Calculated properties

compound	symmetry	case	functional	average volume per atom [Å^3/atom]
AgNaF2	P21/m, #11	-1% [100] uniaxial strain	GGA-PBEsol	13